compound & space group & case & theory & result \\
\hline
Au5Cu4Al & #123 & neutral Au_Cu (next to 1 Al, 8 Au and 5 Cu), 40-atom supercell, referenced to the pure elements & r²SCAN & E_f 0.2 eV \\
Ta2Nb2W5 & #71 & - & HSE & ΔHf -0.1 eV/atom \\